- aqueous Ge–Te oxidation reaction between Br2 and the GeH2(OH)–TeGeH3 molecular cluster model of GeTe, 3 further explicit waters, etchant at 1 mol/L, multistep oxidation: ωB97M-V/SMD//B3LYP-D4 (remark: this method missed its lab check; in ωB97M-V/SMD it lies below a neighboring minimum, so is no barrier from that side) G_rel of the 1st TS (forming Te–Br bond, 25 °C, zero at separated reactants) 28.0 kJ mol⁻¹
- the aqueous cleavage of the Si-C bond of SiF3-CH3 (a cluster model of a low-k organosilicate) by HF, 1 further explicit water, etchant at 1 mol/L, associative path: ωB97M-V/SMD//B3LYP-D4 (remark: this method missed its lab check; in ωB97M-V/SMD it lies below a neighboring minimum, so is no barrier from that side) Gibbs free energy of the first transition state (Si-F bond formation and H transfer) relative to the separated reactants at 25 °C 47.5 kJ mol⁻¹
- attack of aqueous F⁻ on the oxide of SiGe (modeled by the GeF3-OSiH3 cluster) with rupture of the Ge–O bond, 3 further explicit waters, etchant at 1 mol/L, associative path: ωB97M-V/SMD//B3LYP-D4 (remark: this method missed its lab check; no saddle was found, so a constrained structure stands in for it; in ωB97M-V/SMD it lies below a neighboring minimum, so is no barrier from that side) Gibbs free energy of the first transition state (Ge-O bond formation and H transfer) relative to the separated reactants at 25 °C 39.2 kJ mol⁻¹
- aqueous cleavage of the Si-O bond of Si-OH at a corner of the cage Si4O6, whose other corners bear H (a cluster model of SiO2) by H3PO4, 3 further explicit waters, etchant at 1 mol/L, associative path: ωB97M-V/C-PCM//B3LYP-D4 (remark: this method missed its lab check; in ωB97M-V/SMD it lies below a neighboring minimum, so is no barrier from that side) G_rel of the 1st TS (forming Si–O bond, 25 °C, zero at separated reactants) 29.3 kJ mol⁻¹
- aqueous-phase Si–Si bond scission by water (aided by H3PO4) in the SiH(SiH3)2-SiH3 cluster model of Si, 3 further explicit waters, etchant at 1 mol/L, associative path: LC-ωPBE-D3(BJ)/SMD//B3LYP-D4 (remark: this method missed its lab check; in ωB97M-V/SMD it lies below a neighboring minimum, so is no barrier from that side) first transition-state Gibbs energy referenced to infinitely separated reactants (silicon–oxygen bond formation and 2 hydrogen transfers, 25 °C) 143.7 kJ mol⁻¹
- aqueous Ge–H oxidation of germanium, modeled as a Ge(GeH3)F2-H cluster, with H2O2 as the oxidant, 3 further explicit waters, etchant at 1 mol/L, multistep oxidation: ωB97M-V/C-PCM//B3LYP-D4 (remark: this method missed its lab check; in ωB97M-V/SMD it lies below a neighboring minimum, so is no barrier from that side) first transition-state Gibbs energy referenced to infinitely separated reactants (germanium–oxygen bond formation and 2 hydrogen transfers, 25 °C) 53.3 kJ mol⁻¹
- aqueous Si(OSiH3)F2-OSiH3 + H2PO4⁻ reaction (Si–O cleavage, SiO2 cluster model), 3 further explicit waters, etchant at 1 mol/L, associative path: PBE0-D3(BJ)/SMD//B3LYP-D4 (remark: this method missed its lab check; in ωB97M-V/SMD it lies below a neighboring minimum, so is no barrier from that side) G_rel of the 1st TS (forming Si–O bond, 25 °C, zero at separated reactants) 26.2 kJ mol⁻¹, relative Gibbs energy of the third transition state (hydrogen transfer, 25 °C, separated reactants = 0) 39.9 kJ mol⁻¹, relative Gibbs energy of TS4 (hydrogen transfer, 25 °C, separated reactants taken as zero) 34.3 kJ mol⁻¹
- low-k OSG hydrolysis in water with H3PO4 assisting (cluster Si(OSiH3)2(CH3)-OSiH3, Si-O bond broken), 3 further explicit waters, etchant at 1 mol/L, associative path: PBE0-D3(BJ)/SMD//B3LYP-D4 (remark: this method missed its lab check; in ωB97M-V/SMD it lies below a neighboring minimum, so is no barrier from that side) first transition-state Gibbs energy referenced to infinitely separated reactants (silicon–oxygen bond formation and 2 hydrogen transfers, 25 °C) 101.7 kJ mol⁻¹